Q: What does PBEsol give for the band of the O-H stretch of weakly hydrogen-bonded OH bonded to Mg and Si (one mode per cell) at the reacting site after the step Mg-O-H* + Hf(NMe2)4 → Mg-O-Hf(NMe2)3* + HNMe2 (earlier: MgCp2 binds at O-H and loses Cp as CpH, then H2O replaces the grafted group's Cp with OH, releasing CpH) on hydroxylated α-cristobalite SiO2(101) (single silanols, 4.9 OH/nm²) (lateral cell size 1.6 nm²) (remark: such values missed their lab check in r2SCAN+rVV10; the product may have lower forms)?
A: The harmonic frequency is 3453 cm⁻¹.